Relaxed structures from a DFT study of Mg on Si's site next to interstitial K in SiO2 (P3221)

They can include metastable forms and reference structures, such as a clean host or a free molecule. Learned potentials proposed many of the starting structures, and made any amorphous part.

A periodic cell (KMgO96Si47, net moment 1 μB), relaxed in HSE06:
145
Lattice="-12.4556 4.3147 0 -2.4911 -12.9442 0 7.4733 4.3147 10.9336" pbc="T T T"
Si -1.156 -2.099 0.004
Si -8.668 2.319 0.075
Si -11.229 -2.263 0.201
O -12.174 -5.995 0.406
O -2.191 -6.206 0.532
O -6.967 -6.049 0.528
O -4.707 -10.525 0.599
O -4.691 -1.825 0.646
O -12.226 2.562 0.747
O -7.243 2.564 0.785
O -9.136 -7.337 0.932
O -9.813 -2.035 0.91
O -4.602 -6.835 1.141
O -2.224 -2.559 1.12
O -7.213 -2.351 1.085
O -4.727 1.826 1.068
O -2.182 -10.946 1.158
O -9.756 1.863 1.171
O -12.312 -2.722 1.326
Mg -10.929 -6.921 1.489
Si -3.663 -10.884 1.773
Si -1.327 -6.586 1.83
Si -6.046 -6.535 1.782
Si -3.647 -2.253 1.798
Si -6.11 2.108 1.836
Si -8.569 -2.149 1.92
Si -11.197 2.039 1.883
O -11.682 0.603 2.444
O -11.969 -8.003 2.539
O -6.587 -7.87 2.487
O -1.577 0.673 2.494
O -10.138 -5.565 2.637
O -4.113 -3.591 2.563
O -6.504 0.756 2.603
O -1.954 -7.836 2.654
O -1.236 -5.342 2.835
O -8.535 -0.822 2.827
O -3.748 -9.719 2.903
K -0.143 -9.586 2.884
O -6.002 -5.359 2.876
O -8.674 -3.398 2.903
O -3.521 -1.052 2.865
O -5.942 3.275 2.924
O 1.286 -1.281 3.149
Si -7.471 -8.599 3.628
Si -9.646 -4.441 3.635
Si -0.13 -4.423 3.571
Si -5.095 -4.27 3.643
Si -2.522 -0.028 3.604
Si -2.907 -8.625 3.713
Si 2.188 -0.037 3.697
Si -7.547 0.131 3.66
O -10.929 -3.586 4.253
O -6.025 -3.152 4.317
O -8.43 1.285 4.345
O -3.848 -7.562 4.44
O -8.386 -7.545 4.408
O 1.183 1.047 4.426
O -3.407 1.075 4.37
O 0.815 -5.352 4.485
O -0.933 -3.36 4.463
O -1.623 -0.818 4.681
O -4.021 3.604 4.691
O -1.949 -9.387 4.795
O -4.249 -4.999 4.81
O -6.721 -0.672 4.788
O -8.858 -5.015 4.927
O -9.275 3.737 4.869
Si 1.297 -6.663 5.283
Si -3.775 -6.36 5.521
Si -1.168 -2.137 5.48
Si -6.2 -2.037 5.466
Si -3.648 2.238 5.454
Si 1.097 2.203 5.537
Si -8.644 2.406 5.484
Si -8.609 -6.463 5.571
O -2.265 -6.162 6.046
O -9.782 -1.994 6.035
O 2.576 2.517 6.116
O -4.784 -1.787 6.195
O 0.21 -1.803 6.247
O -7.238 2.723 6.204
O -2.307 2.521 6.298
O 0.169 -7.064 6.376
O -7.294 -6.358 6.481
O -2.304 -2.574 6.546
O -4.811 1.781 6.47
O -7.381 6.037 6.464
O -7.263 -2.553 6.559
O 2.783 -2.475 6.588
O -4.714 -6.79 6.748
O 0.146 1.786 6.756
Si -1.192 -6.664 7.143
Si -8.718 -2.317 7.204
Si 3.683 2.026 7.199
Si -6.187 2.089 7.249
Si -3.714 -2.306 7.286
Si 1.351 -2.283 7.276
Si -6.124 -6.699 7.517
Si -1.28 2.069 7.451
O 0.99 -3.751 7.839
O -1.777 -7.944 7.918
O -6.762 0.717 7.863
O 3.185 0.678 7.931
O 3.299 -7.968 7.986
O -4.239 -3.66 7.998
O -0.937 -5.488 8.222
O 3.786 -5.38 8.221
O -1.762 0.715 8.159
O -3.937 4.843 8.25
O 3.892 3.177 8.31
O -3.535 -1.176 8.419
O -5.937 3.144 8.442
O 1.412 -1.187 8.469
O -1.131 3.24 8.547
O -6.027 -5.525 8.607
Si 0.028 -4.42 8.928
Si -7.711 0 8.96
Si 2.356 -8.708 9.058
Si 2.329 -0.017 9.106
Si -0.13 4.36 9.135
Si -5.135 -4.316 9.182
Si -2.665 -0.097 9.219
Si -5.014 4.179 9.255
O -0.841 -3.196 9.55
O 3.818 -3.202 9.688
O 1.397 -7.635 9.784
O -6.165 -3.26 9.808
O 1.399 1.086 9.824
O -5.948 5.332 9.876
O -1.012 5.476 9.892
O -3.628 0.921 9.998
O 0.876 -5.087 10.115
O -6.807 -0.721 10.062
O 3.321 -0.675 10.203
O 5.776 3.516 10.158
O 0.919 3.673 10.151
O -4.119 -4.917 10.304
O -1.662 -0.814 10.276
O -4.236 3.424 10.446
Si -0.865 -2.115 10.736
Si 3.81 -2.074 10.835
Si -6.15 -1.991 10.829
Si 1.326 -6.443 10.862
Si 1.342 2.304 10.888

A periodic cell (KMgO96Si47, charge -1), relaxed in HSE06:
145
Lattice="-12.4556 4.3147 0 -2.4911 -12.9442 0 7.4733 4.3147 10.9336" pbc="T T T"
Si -1.162 -2.092 0.023
Si -8.657 2.284 0.08
Si -11.219 -2.268 0.22
O -6.988 -6.101 0.498
O -12.109 -5.972 0.48
O -4.655 -10.466 0.568
O -2.19 -6.184 0.581
O -4.716 -1.86 0.659
O -9.184 -7.51 0.777
O -7.24 2.446 0.806
O -12.245 2.579 0.781
O -9.815 -2.023 0.946
O -2.238 -2.565 1.124
O -7.231 -2.436 1.078
O -4.668 1.958 1.082
O -2.148 -10.936 1.178
O -4.608 -6.812 1.179
O -9.771 1.866 1.163
O -12.308 -2.719 1.341
Mg -10.735 -6.855 1.548
Si -3.64 -10.858 1.76
Si -6.093 -6.526 1.759
Si -3.658 -2.259 1.808
Si -1.312 -6.579 1.863
Si -8.554 -2.117 1.936
Si -11.189 2.067 1.898
Si -6.065 2.152 1.853
O -11.913 -7.927 2.536
O -6.56 -7.86 2.529
O 0.781 -3.676 2.483
O -1.596 0.698 2.462
O -4.108 -3.59 2.591
O -1.943 -7.823 2.69
O -10.151 -5.435 2.736
O -8.435 -0.71 2.709
O -6.326 0.778 2.655
O -3.731 -9.714 2.911
K -0.12 -9.59 2.911
O -6.037 -5.332 2.852
O -1.201 -5.341 2.874
O -3.519 -1.042 2.858
O -5.976 3.323 2.945
O -8.691 -3.243 3.049
O 1.337 -1.233 3.142
Si -7.495 -8.554 3.641
Si -0.131 -4.381 3.606
Si -5.114 -4.282 3.642
Si -2.531 0.002 3.586
Si -7.457 0.172 3.625
Si -2.897 -8.625 3.736
Si -9.663 -4.339 3.722
Si -10.205 4.328 3.677
O -10.95 -3.494 4.348
O -6.021 -3.159 4.337
O -3.424 1.108 4.34
O -8.331 1.351 4.279
O -8.392 -7.475 4.412
O -0.98 -3.308 4.441
O 1.222 1.064 4.427
O -3.845 -7.581 4.478
O 0.811 -5.256 4.574
O -1.623 -0.765 4.676
O -4.071 3.626 4.726
O -1.948 -9.387 4.822
O -4.269 -5.025 4.803
O -6.739 -0.685 4.786
O -9.214 3.78 4.851
O -8.856 -4.93 5.008
Si 1.29 -6.575 5.367
Si -8.602 2.432 5.443
Si -3.782 -6.364 5.541
Si -1.18 -2.092 5.477
Si -6.209 -2.039 5.476
Si -3.669 2.248 5.451
Si -8.615 -6.405 5.586
Si 1.101 2.199 5.551
O -2.279 -6.151 6.078
O -9.785 -1.915 6.115
O -4.801 -1.772 6.212
O 0.211 -1.798 6.232
O 2.56 2.532 6.165
O -7.231 2.738 6.234
O -2.322 2.498 6.298
O 0.166 -7 6.45
O -7.298 -6.35 6.501
O -2.32 -2.523 6.535
O 2.788 -2.501 6.473
O -4.819 1.762 6.47
O -7.383 6.079 6.48
O -7.27 -2.549 6.574
O 0.129 1.748 6.74
O -4.72 -6.779 6.773
Si -1.209 -6.622 7.197
Si -8.708 -2.298 7.249
Si 1.379 -2.326 7.214
Si 3.685 2.048 7.229
Si -3.721 -2.282 7.301
Si -6.178 2.093 7.268
Si -1.293 2.034 7.447
Si -6.13 -6.674 7.54
O 1.057 -3.831 7.704
O -6.755 0.729 7.896
O 3.298 -7.958 8.011
O -1.774 -7.919 7.964
O -4.226 -3.654 7.993
O 3.223 0.688 7.957
O -1.762 0.692 8.178
O -0.963 -5.437 8.258
O 3.84 -5.397 8.302
O 3.882 3.2 8.342
O -3.926 4.869 8.285
O -3.56 -1.159 8.435
O 1.51 -1.238 8.407
O -5.909 3.153 8.453
O -1.127 3.226 8.518
O -6.044 -5.483 8.609
Si 0.069 -4.353 8.866
Si -7.662 -0.001 9.02
Si 2.35 -8.686 9.087
Si 2.355 -0.055 9.096
Si -0.137 4.332 9.144
Si -5.1 -4.312 9.194
O -0.672 -3.026 9.347
Si -2.645 -0.128 9.266
Si -4.999 4.187 9.281
O 3.854 -3.218 9.749
O 1.407 -7.604 9.818
O 1.401 1.035 9.811
O -6.093 -3.242 9.855
O -5.941 5.338 9.899
O -1.039 5.414 9.916
O -3.606 0.933 10.01
O 0.927 -5.031 10.053
O -6.724 -0.702 10.103
O 3.344 -0.686 10.209
O 5.769 3.523 10.179
O 0.901 3.612 10.151
O -4.087 -4.977 10.267
O -1.677 -0.855 10.312
O -4.23 3.427 10.472
Si 1.363 -6.359 10.845
Si -0.936 -2.247 10.755
Si 3.813 -2.074 10.88
Si -6.066 -1.975 10.882
Si 1.324 2.24 10.886

A periodic cell (KMgO96Si47, net moment 1 μB), relaxed in DD-r2SCAN (41.7% exact exchange):
145
Lattice="-12.2604 4.2471 0 -2.4521 -12.7414 0 7.3562 4.2471 10.7833" pbc="T T T"
Si -1.126 -2.014 0.014
Si -8.522 2.321 0.073
Si -11.059 -2.19 0.207
O -11.953 -5.87 0.385
O -2.153 -6.095 0.506
O -6.891 -5.962 0.539
O -4.597 -10.311 0.554
O -4.56 -1.767 0.588
O -7.085 2.538 0.734
O -11.996 2.568 0.723
O -8.984 -7.338 0.838
O -9.628 -2 0.866
O -2.143 -2.513 1.146
O -7.047 -2.229 1.123
O -4.603 1.825 1.102
O -2.121 -10.748 1.177
O -4.536 -6.711 1.156
O -9.565 1.853 1.188
O -12.109 -2.658 1.337
Mg -10.741 -6.805 1.476
Si -3.607 -10.705 1.748
Si -1.322 -6.478 1.809
Si -5.977 -6.447 1.782
Si -3.581 -2.229 1.769
Si -6.007 2.068 1.818
Si -8.426 -2.104 1.907
Si -11.009 2.016 1.865
O -6.523 -7.785 2.445
O -11.522 0.587 2.377
O -1.596 0.648 2.415
O -11.804 -7.911 2.456
O -4.098 -3.568 2.471
O -6.441 0.71 2.522
O -1.962 -7.723 2.599
O -9.975 -5.508 2.637
O -1.258 -5.258 2.822
O -8.518 -3.374 2.834
O -8.465 -0.817 2.85
O -3.725 -9.588 2.904
K -0.153 -9.437 2.857
O -5.959 -5.303 2.89
O -3.49 -1.076 2.872
O -5.886 3.187 2.945
O 1.253 -1.278 3.15
Si -0.164 -4.321 3.518
Si -7.395 -8.46 3.612
Si -9.509 -4.366 3.584
Si -5.058 -4.184 3.591
Si -2.52 -0.006 3.554
Si 2.135 -0.015 3.645
Si -7.468 0.157 3.616
Si -2.902 -8.472 3.677
O -10.771 -3.468 4.146
O -5.962 -3.038 4.217
O -8.298 -7.38 4.337
O -0.96 -3.224 4.349
O -3.41 1.112 4.264
O 1.143 1.087 4.332
O -8.317 1.344 4.254
O -3.833 -7.392 4.363
O 0.765 -5.202 4.47
O -1.62 -0.715 4.669
O -3.994 3.599 4.703
O -1.948 -9.19 4.773
O -4.211 -4.857 4.776
O -6.648 -0.596 4.765
O -9.135 3.758 4.832
O -8.762 -4.883 4.911
Si 1.288 -6.519 5.203
Si -3.71 -6.212 5.448
Si -6.102 -1.961 5.389
Si -1.14 -2.046 5.407
Si -3.585 2.223 5.398
Si -8.484 2.435 5.412
Si -8.469 -6.323 5.516
Si 1.086 2.203 5.471
O -2.189 -6.04 5.906
O -9.588 -1.938 5.921
O 2.573 2.499 6
O 0.255 -1.752 6.128
O -4.672 -1.737 6.066
O -7.061 2.716 6.083
O -2.213 2.462 6.178
O 0.208 -6.954 6.313
O -7.116 -6.232 6.347
O -7.111 -2.496 6.507
O -2.229 -2.508 6.493
O 2.798 -2.379 6.542
O -4.686 1.748 6.456
O -7.22 5.959 6.461
O -4.58 -6.651 6.708
O 0.196 1.757 6.71
Si -1.167 -6.564 7.025
Si -8.576 -2.292 7.108
Si 3.621 1.997 7.118
Si -3.655 -2.272 7.18
Si 1.351 -2.244 7.179
Si -6.083 2.057 7.166
Si -6.006 -6.593 7.422
Si -1.242 2.012 7.363
O 0.987 -3.72 7.68
O -6.707 0.701 7.73
O 3.218 -7.88 7.839
O -1.794 -7.835 7.754
O 3.088 0.653 7.802
O -4.202 -3.621 7.851
O -1.744 0.664 8.04
O -0.941 -5.418 8.124
O -3.891 4.742 8.102
O 3.698 -5.331 8.16
O -3.531 -1.174 8.332
O 3.776 3.115 8.254
O 1.352 -1.19 8.397
O -5.881 3.082 8.376
O -5.956 -5.456 8.537
O -1.135 3.163 8.466
Si 0.012 -4.327 8.777
Si -7.631 0.017 8.849
Si 2.278 -8.547 8.944
Si 2.247 0.002 8.994
Si -0.156 4.314 8.997
Si -5.079 -4.228 9.059
Si -2.673 -0.088 9.106
Si -4.958 4.138 9.137
O -0.842 -3.071 9.314
O 3.705 -3.112 9.541
O 1.348 -7.43 9.609
O -6.089 -3.153 9.653
O 1.33 1.117 9.682
O -5.862 5.323 9.706
O -1.029 5.44 9.721
O -3.616 0.968 9.827
O 0.817 -4.925 10.015
O -6.718 -0.642 9.967
O 0.904 3.688 10.019
O 3.231 -0.614 10.101
O 5.643 3.53 10.075
O -4.062 -4.781 10.186
O -1.703 -0.786 10.191
O -4.191 3.435 10.348
Si -0.862 -2.072 10.545
Si 1.309 -6.279 10.714
Si 3.73 -2.01 10.696
Si -6.047 -1.915 10.689
Si 1.338 2.329 10.738

A periodic cell (KMgO96Si47, charge -1), relaxed in DD-r2SCAN (41.7% exact exchange):
145
Lattice="-12.2604 4.2471 0 -2.4521 -12.7414 0 7.3562 4.2471 10.7833" pbc="T T T"
Si -1.124 -2.024 0.018
Si -8.513 2.282 0.069
Si -11.041 -2.214 0.203
O -11.897 -5.884 0.435
O -4.555 -10.286 0.522
O -2.129 -6.085 0.526
O -6.851 -6.005 0.464
O -4.569 -1.8 0.584
O -7.077 2.424 0.73
O -12 2.564 0.733
O -9.002 -7.406 0.79
O -9.616 -2.001 0.867
O -2.145 -2.524 1.144
O -7.043 -2.315 1.111
O -4.553 1.902 1.103
O -2.094 -10.759 1.176
O -4.508 -6.691 1.189
O -9.568 1.843 1.186
O -12.09 -2.67 1.341
Mg -10.579 -6.803 1.517
Si -3.586 -10.7 1.726
Si -5.998 -6.444 1.736
Si -1.297 -6.486 1.822
Si -3.584 -2.24 1.767
Si -5.967 2.09 1.816
Si -8.41 -2.102 1.903
Si -11 2.02 1.868
O -11.776 -7.88 2.447
O 0.746 -3.654 2.392
O -1.601 0.656 2.387
O -6.471 -7.785 2.459
O -4.089 -3.573 2.483
O -1.949 -7.725 2.609
O -6.3 0.712 2.554
K -0.16 -9.476 2.85
O -10.035 -5.438 2.751
O -1.224 -5.277 2.849
O -8.389 -0.757 2.762
O -3.704 -9.595 2.896
O -5.986 -5.287 2.851
O -8.548 -3.295 2.917
O -3.485 -1.072 2.856
O -5.897 3.213 2.942
O 1.278 -1.263 3.143
Si -0.161 -4.3 3.535
Si -2.523 0.009 3.533
Si -7.4 -8.427 3.588
Si -5.073 -4.202 3.576
Si 2.169 0.002 3.626
Si -7.395 0.174 3.583
Si -2.889 -8.481 3.68
Si -9.539 -4.3 3.658
O -10.795 -3.398 4.223
O -5.954 -3.047 4.222
O -3.418 1.131 4.231
O -8.241 1.38 4.189
O -8.29 -7.33 4.312
O -0.994 -3.191 4.312
O 1.162 1.084 4.327
O -3.821 -7.414 4.381
O 0.764 -5.129 4.537
O -1.623 -0.687 4.658
O -4.026 3.611 4.706
O -1.945 -9.201 4.78
O -4.23 -4.887 4.759
O -6.656 -0.612 4.765
O -9.109 3.767 4.819
O -8.757 -4.825 4.969
Si 1.279 -6.45 5.272
Si -6.102 -1.972 5.393
Si -1.151 -2.027 5.392
Si -3.602 2.23 5.378
Si -8.463 2.431 5.373
Si -8.467 -6.293 5.506
Si -3.713 -6.224 5.454
Si 1.088 2.19 5.471
O -2.199 -6.034 5.928
O -9.587 -1.883 5.978
O 2.564 2.495 6.022
O 0.252 -1.765 6.105
O -4.681 -1.736 6.08
O -7.068 2.713 6.101
O -2.228 2.44 6.166
O -7.114 -6.24 6.341
O 0.205 -6.894 6.38
O 2.794 -2.443 6.441
O -4.697 1.734 6.433
O -7.215 5.972 6.448
O -7.114 -2.506 6.508
O -2.242 -2.496 6.466
O -4.582 -6.655 6.716
O 0.182 1.726 6.69
Si -1.186 -6.529 7.072
Si -8.563 -2.285 7.137
Si 1.366 -2.295 7.125
Si 3.632 1.998 7.121
Si -3.653 -2.273 7.187
Si -6.079 2.048 7.167
Si -1.256 1.974 7.349
Si -6.011 -6.589 7.424
O 1.015 -3.787 7.589
O -6.692 0.694 7.745
O -1.795 -7.82 7.785
O -4.194 -3.638 7.834
O 3.132 0.648 7.808
O 3.223 -7.879 7.851
O -1.747 0.633 8.037
O -3.886 4.747 8.112
O -0.979 -5.378 8.161
O 3.748 -5.354 8.217
O -3.528 -1.191 8.347
O 1.442 -1.235 8.328
O 3.781 3.12 8.256
O -5.862 3.074 8.373
O -1.136 3.14 8.437
O -5.977 -5.438 8.522
Si 0.024 -4.277 8.747
Si -7.582 0.004 8.89
Si 2.28 -8.544 8.954
Si 2.278 -0.039 8.974
Si -0.167 4.281 8.999
Si -5.056 -4.241 9.055
Si -2.634 -0.137 9.142
Si -4.945 4.126 9.143
O -0.72 -2.952 9.19
O 1.358 -7.428 9.628
O 3.747 -3.133 9.581
O -6.038 -3.15 9.667
O 1.348 1.072 9.655
O -5.853 5.307 9.718
O -1.061 5.378 9.732
O -3.59 0.948 9.828
O 0.862 -4.901 9.959
O -6.642 -0.639 9.992
O 0.885 3.628 10.015
O 3.264 -0.63 10.093
O 5.646 3.517 10.075
O -4.054 -4.845 10.153
O -1.681 -0.817 10.217
O -4.179 3.414 10.347
Si -0.923 -2.198 10.608
Si 1.339 -6.233 10.692
Si 3.749 -2.015 10.723
Si -5.976 -1.922 10.717
Si 1.333 2.268 10.724

A periodic cell (KMgO96Si47, net moment 1 μB), relaxed in r2SCAN:
145
Lattice="-12.2978 4.2601 0 -2.4596 -12.7802 0 7.3787 4.2601 10.8319" pbc="T T T"
Si -1.132 -1.998 0.012
Si -8.559 2.353 0.091
Si -11.077 -2.15 0.18
O -12.007 -5.911 0.361
O -2.107 -6.11 0.458
O -6.813 -5.946 0.487
O -4.62 -10.344 0.558
O -4.537 -1.729 0.569
O -12.009 2.588 0.703
O -7.101 2.593 0.733
O -9.617 -1.913 0.805
O -8.992 -7.172 1.03
O -7.021 -2.244 1.143
O -4.627 1.76 1.11
O -2.136 -10.814 1.188
O -4.481 -6.714 1.202
O -2.126 -2.524 1.174
O -9.578 1.837 1.231
Mg -10.829 -6.993 1.379
O -12.096 -2.644 1.354
Si -3.635 -10.757 1.766
Si -5.969 -6.472 1.776
Si -1.308 -6.508 1.796
Si -3.591 -2.239 1.778
Si -6.039 2.051 1.825
Si -8.442 -2.149 1.877
Si -11.054 2.002 1.877
O -6.497 -7.85 2.419
O -4.134 -3.603 2.445
O -11.578 0.547 2.352
O -1.613 0.615 2.428
O -6.538 0.673 2.485
O -9.443 4.789 2.474
O -1.956 -7.783 2.562
O -10.101 -5.649 2.698
O -8.601 -3.536 2.652
K -0.206 -9.554 2.825
O -1.304 -5.297 2.848
O -3.749 -9.636 2.942
O -6.001 -5.348 2.936
O -3.529 -1.106 2.927
O -8.493 -0.96 2.963
O -5.888 3.15 2.987
O 1.194 -1.33 3.2
Si -0.189 -4.345 3.526
Si -7.398 -8.49 3.603
Si -9.566 -4.412 3.574
Si -5.089 -4.198 3.604
Si -2.549 -0.014 3.593
Si -7.511 0.115 3.646
Si -2.902 -8.495 3.684
Si 2.089 -0.056 3.694
O -10.823 -3.493 4.13
O -6.008 -3.03 4.217
O -8.316 -7.389 4.314
O -0.99 -3.227 4.35
O -3.455 1.128 4.278
O -8.408 1.299 4.263
O -3.831 -7.384 4.357
O 1.1 1.074 4.375
O 0.763 -5.216 4.493
O -1.641 -0.699 4.736
O -3.989 3.647 4.742
O -1.929 -9.194 4.799
O -4.218 -4.834 4.815
O -6.617 -0.554 4.816
O -8.77 -4.877 4.898
O -9.198 3.74 4.886
Si 1.296 -6.546 5.22
Si -1.13 -2.054 5.442
Si -6.087 -1.953 5.421
Si -3.58 2.25 5.429
Si -8.526 2.398 5.443
Si -8.453 -6.331 5.513
Si -3.694 -6.209 5.467
Si 1.108 2.222 5.508
O -2.155 -6.024 5.917
O -9.58 -1.959 5.901
O 2.634 2.505 5.984
O 0.298 -1.751 6.125
O -4.631 -1.75 6.083
O -7.066 2.693 6.062
O -2.17 2.487 6.173
O -7.07 -6.195 6.312
O 0.238 -6.977 6.373
O -4.66 1.768 6.529
O -7.181 5.985 6.499
O -7.094 -2.493 6.56
O -2.185 -2.547 6.57
O 2.828 -2.445 6.617
O -4.544 -6.683 6.751
O 0.25 1.803 6.795
Si -1.161 -6.57 7.074
Si -8.588 -2.301 7.132
Si 3.668 1.998 7.137
Si -3.633 -2.291 7.236
Si 1.357 -2.255 7.232
Si -6.101 2.056 7.192
Si -6.002 -6.614 7.432
Si -1.229 2.033 7.402
O -1.807 -7.869 7.771
O 0.938 -3.723 7.755
O 3.137 0.633 7.81
O -6.719 0.679 7.755
O -9.051 -3.667 7.851
O -4.204 -3.657 7.894
O -1.736 0.656 8.045
O -3.935 4.741 8.074
O -0.98 -5.434 8.212
O 3.672 -5.343 8.194
O 3.782 3.118 8.296
O -3.527 -1.191 8.407
O 1.352 -1.171 8.438
O -5.963 3.104 8.413
O -1.172 3.185 8.533
O -5.974 -5.499 8.593
Si -0.043 -4.311 8.882
Si -7.681 0.029 8.884
Si 2.282 -8.56 8.978
Si 2.27 0.022 9.028
Si -0.175 4.352 9.041
Si -5.117 -4.236 9.106
Si -5.01 4.172 9.147
Si -2.654 -0.075 9.159
O -0.906 -3.059 9.443
O 1.33 -7.418 9.605
O -6.172 -3.152 9.648
O 3.683 -3.09 9.56
O 1.348 1.173 9.686
O -5.913 5.383 9.707
O -1.058 5.508 9.743
O -3.63 1.004 9.845
O -6.779 -0.618 10.039
O 0.79 -4.912 10.121
O 0.896 3.754 10.094
O 3.261 -0.571 10.164
O 5.651 3.59 10.152
O -4.118 -4.741 10.301
O -1.663 -0.706 10.278
O -4.221 3.495 10.378
Si -0.882 -2.044 10.707
Si 3.76 -1.992 10.742
Si -6.1 -1.924 10.72
Si 1.293 -6.301 10.767
Si 1.364 2.37 10.778
